Cs2CaI4 (space group I4/mmm), (001) plane strained biaxially by +1.6% / PET-MAD-S 1.6 (machine-learned potential) / E_strain: 2.189 meV per atom / direction-averaged in-plane stress σip (positive for tension): 0.406 GPa
CsSbCl6 (space group R-3), +1.2% biaxial strain in the (0001) plane / r2SCAN+D3(BJ)-ATM / E_strain: 0.720 meV per atom / direction-averaged in-plane stress σip (positive for tension): 0.303 GPa